Computed values

Formula, Space group, Case, Functional, Remark, Result
tantalum arsenide, P6₃/mmc, -, revPBE, -, average DOS within approximately ±0.2 eV of the Fermi level 0.322 states/eV per atom
Ga₂BAsSb₂, P3m1, -, PBEsol, doubtful, average DOS within approximately ±0.2 eV of the Fermi level 0.035 states/eV per atom
IrCuAl, F4̄3m, -, LDA, -, average DOS within approximately ±0.2 eV of the Fermi level 0.445 states/eV per atom; mean carrier speed at the Fermi energy 4.965 10⁵ m/s
FeZn₃Ni₃Ge, P4mm, same cell size and shape as FeCo₃Ni₃Ge, PBEsol, -, average DOS within approximately ±0.2 eV of the Fermi level 0.716 states/eV per atom; spin polarization ratio near the Fermi energy -31.05 %; maximum atom-resolved spin moment 2.039 μB
FeB-type titanium monosilicide, -, +3.6% equibiaxial strain in (001), PBE, doubtful, average DOS within approximately ±0.2 eV of the Fermi level 0.331 states/eV per atom
InLiO, P4/mmm, -, AM05, -, average DOS within approximately ±0.2 eV of the Fermi level 0.154 states/eV per atom
CdMnSeTe, R-3m, -, PBE, doubtful: it relaxed to a cell whose proportions differ from the given one's by over 8%, average DOS within approximately ±0.2 eV of the Fermi level 0.287 states/eV per atom; spin polarization ratio near the Fermi energy 35.97 %; maximum atom-resolved spin moment 4.813 μB
L21 MnRu₂Si, -, -, RPBE, -, average DOS within approximately ±0.2 eV of the Fermi level 0.575 states/eV per atom; mean carrier speed at the Fermi energy 2.983 10⁵ m/s; spin polarization ratio near the Fermi energy 95.81 %; maximum atom-resolved spin moment 2.822 μB